First-principles data

β-yttrium pyrosilicate (C2/m, monoclinic)
functional: derived from a search for surface states (r²SCAN)
surface-to-bulk band gap ratio (semilocal DFT): 88 %

Al<sub>2</sub>CdH<sub>4</sub>P<sub>4</sub> (I-4, tetragonal)
functional: derived from a search for surface states (r²SCAN)
surface-to-bulk band gap ratio (semilocal DFT): 86 %

AsMg<sub>3</sub>P (P3m1, trigonal)
functional: derived from a search for surface states (r²SCAN)
remark: a learned potential puts a cut that couldn't be used 0.26 J/m² lower
surface-to-bulk band gap ratio (semilocal DFT): 80 %

magnesium silicon arsenide (MgSiAs<sub>2</sub>) (Pna2<sub>1</sub>, orthorhombic)
functional: derived from a search for surface states (r²SCAN)
remark: may differ on a face or cut of like energy
surface-to-bulk band gap ratio (semilocal DFT): 80 %